At the PET-MAD-S 1.6 (machine-learned potential) level, MgZn2O3 (No. 139) ((001)-plane biaxial strain: +2.25%) shows an energy relative to the unstrained cell of 7.446 meV/atom and a mean in-plane stress, positive in tension of 5.215 GPa.
According to GAM, thortveitite-type In2Ge2O7 (C2/m) (+0.5% biaxial strain in the (001) plane) has an energy relative to the unstrained cell of 0.256 meV/atom and a mean in-plane stress, positive in tension of 0.866 GPa.
According to rVV10, CaGe3S4 (No. 6) ((010)-plane biaxial strain: +2.4%) has an energy relative to the unstrained cell of 6.134 meV/atom and a mean in-plane stress, positive in tension of 1.712 GPa.
According to rev-vdW-DF2, carborundum (SiC) (No. 187) ([0001] axis strained uniaxially by -3%) has an energy relative to the unstrained cell of 1.568 meV/atom and a uniaxial stress, positive in tension of -1.110 GPa.
According to PET-OMat-S (machine-learned potential), Ga2NSb (No. 26) ([100] axis strained uniaxially by +1.2%) has an energy relative to the unstrained cell of 0.418 meV/atom and a uniaxial stress, positive in tension of 0.554 GPa.
At the LDA level, Al4P2AsSb (Amm2) (+0.75% biaxial strain in the (001) plane) shows an energy relative to the unstrained cell of 0.860 meV/atom and a mean in-plane stress, positive in tension of 0.821 GPa.
According to r2SCAN, NiAs-type magnesium selenide ((0001)-plane biaxial strain: +1%) has an energy relative to the unstrained cell of 1.954 meV/atom and a mean in-plane stress, positive in tension of 1.538 GPa.
At the PBEsol+D3(BJ) level, Mg2Zn2S3Te (No. 160) ((0001)-plane biaxial strain: +0.75%) shows an energy relative to the unstrained cell of 0.844 meV/atom and a mean in-plane stress, positive in tension of 0.834 GPa.